{"compound": "trigonal KAgTcCl6", "space_group": "P-31c", "method": "r2SCAN+rVV10", "E_hull [meV/atom]": 50, "cohesion energy [eV atom⁻¹]": 3.33, "density [g/cm³]": 3.08}